Calculated properties

| Formula | Space group | Functional | Remark | Result | expt. |
|---|---|---|---|---|---|
| orthorhombic Y5Si2 | Pmc21, No. 26 | r²SCAN | - | net magnetic moment 0.0 μB/atom | - |
| rhombohedral Ti2SiN4 | R-3, No. 148 | r²SCAN | - | volume 13 Å³/atom | - |
| AlPO4 | Imm2 | r²SCAN | - | density 1.62 g/cm³; energy above competing phases 186 meV/atom; cohesive energy 5.73 eV/atom | AlPO4 (berlinite, P3121): density 2.64 g/cm³ |
| orthorhombic Ta4Si | Ccce, No. 68 | r²SCAN | - | density 14.55 g/cm³; energy above competing phases 102 meV/atom; cohesive energy 7.58 eV/atom; states at Fermi level 0.60 per eV per atom | - |
| monoclinic CuBa5C2O2 | Cm, No. 8 | r²SCAN | the magnetic order is undecided | largest atomic moment 0.08 μB; magnetisation 0.01 T; size of the spin polarisation at Fermi level 14 % | - |
| trigonal Ti8Mg6N9 | P-3m1, No. 164 | r²SCAN | - | formation energy -1.4 eV/atom | - |
| hexagonal iron diboride | P63/mmc, No. 194 | r²SCAN | - | density 5.65 g/cm³; energy above competing phases 68 meV/atom; cohesive energy 5.79 eV/atom; states at Fermi level 0.28 per eV per atom | - |
| monoclinic calcium dicarbide-III | - | r²SCAN | - | formation energy -0.1 eV/atom | CaC2 (I4/mmm): formation enthalpy -62.7 kJ/mol (298 K) |
| rhombohedral Mo3NaCs2O9F3(11-23) surface | R3, No. 146 | r²SCAN+rVV10 | - | surface energy 0.5 J/m2 | - |
| hexagonal VCu3S3 | P63/mmc, No. 194 | r²SCAN+rVV10 | - | volume 17 Å³/atom | - |
| orthorhombic GeIr2O7 | Pnna, No. 52 | r²SCAN+rVV10 | - | density 9.38 g/cm³; energy above competing phases 81 meV/atom; cohesive energy 5.01 eV/atom; states at Fermi level 0.18 per eV per atom | - |
| triclinic TlFeO4C | P-1, No. 2 | r²SCAN+U | - | density 6.25 g/cm³; energy above competing phases 36 meV/atom | - |
| trigonal Hg2CuPtPd2(10-11) surface | P3m1, No. 156 | r²SCAN | - | surface energy 1.1 J/m2 | - |
| monoclinic Fe3BaCsO6 | P21, No. 4 | r²SCAN+U | - | net magnetic moment 0.0 μB/atom | - |
| tetragonal Fe6BaK2O11 | P4bm, No. 100 | r²SCAN+U | - | density 3.84 g/cm³; energy above competing phases 23 meV/atom | - |
| monoclinic Au5Ge2As3 | Cm, No. 8 | r²SCAN+rVV10 | - | volume 20 Å³/atom | - |